Crystal  Space group  Case  Theory  Remark  Result  measured
CaAuCd3  I4mm  -  hybrid DFT (HSE06)  -  V/N 25 A^3/atom  -
1T-NbSe2  -  at 2 GPa  BEEF-vdW  without LO-TO splitting  highest-frequency Γ mode without LO–TO splitting 303 cm-1  -
InCaO2I  C2/m, No. 12  -  revM11  -  calculated band gap 7.7 eV  -
In2Ga2PSbAs2  Pm  on the lattice of In2Al2PSbAs2  hybrid DFT (HSE06)  -  calculated lowest direct band-gap energy E_dir 0.556 eV  -
TlSbF4  C2  -  hybrid DFT (HSE06)  -  calculated lowest direct band-gap energy E_dir 5.169 eV  -
Mg3Y3AgSi2  P-62m  -  DFT (PBEsol)  doubtful  electrical resistivity at 300 K 53 micro-ohm cm  -
LiTaF6  Fm-3m  on the lattice of LiVF6  DFT (PBEsol)  -  static relative permittivity 5  -
Rh2BaSb2  I4/mmm, No. 139  -  HISS  -  V/N 24 A^3/atom  -
ordered In0.5Ga0.5S  P2_1/m, No. 11  -  PET-OMAD-S (machine-learned potential)  -  ΔEf -0.5 eV per atom  -
InTiHf2C  P4/mmm, No. 123  -  PET-OMat-S (machine-learned potential)  -  ΔEf -0.5 eV per atom  -
PtCdAg2  P-6m2  -  DFT (PBEsol)  -  V/N 17 A^3/atom  -
Hf3MgAs4  Pm-3m, No. 221  -  WC  -  V/N 20 A^3/atom  -
SnS  Fm-3m, No. 225  on the lattice of ZnS  DFT (r2SCAN)  without LO-TO splitting  highest-frequency Γ mode without LO–TO splitting 266 cm-1  -
GdCuMnGe2  I-4m2  -  DFT (r2SCAN)  without LO-TO splitting  highest-frequency Γ mode without LO–TO splitting 259 cm-1  -
SrCaAl4O8  Pm  -  MS1  doubtful  me* 0.47 m_e  -
Au2AgIn2Sn  P-4m2  -2.25% biaxial strain in the (001) plane, other dimensions held  r²SCAN+SOC  -  DOS within ~0.2 eV of EF 0.341 states/eV per atom; half-trace of the in-plane stress tensor (compression negative) -4.165 GPa  -
Cu2RhBa  R-3m, No. 166  -  DFT (r2SCAN)  -  electrical resistivity at 300 K 16 micro-ohm cm  -
GaMnGe  P4/nmm, No. 129  -0.8% uniaxial strain along [100]  DFT (r2SCAN)  without LO-TO splitting  highest-frequency Γ mode without LO–TO splitting 260 cm-1  -
BaTa2O6  C2/m  -  vdW-DF2  -  calculated lowest direct band-gap energy E_dir 4.007 eV  BaTa2O6 (tetragonal, P4/mbm): band gap = 3.8 eV
CoAuNa2O4  Cm, No. 8  -0.75% biaxial strain in the (100) plane  WC  -  largest local spin magnetic moment μ_spin 1.522 μ_B  -
HgBa2Te2F2  P-4m2, No. 115  -  PBEsol+D3  without LO-TO splitting  highest-frequency Γ mode without LO–TO splitting 256 cm-1  -
IrAuO2  P6_3/mmc, No. 194  -  DFT (r2SCAN)  -  V/N 13 A^3/atom  -
PbOs2Ti  Fm-3m, No. 225  -  HISS  -  compression modulus 264 GPa  -
ordered Ta0.5Nb0.5N  Pmm2, No. 25  -  PET-MAD-S 1.6 (machine-learned potential)  -  G_Hill 225.2 GPa; modulus of elasticity (Hill average) 535.3 GPa; Poisson's ratio from the Hill-averaged bulk and shear moduli 0.189; aggregate compressional wave velocity VP 7.124 km/s; aggregate shear-wave velocity VS 4.414 km/s; elastic-constant Debye temperature TD 654.7 K  -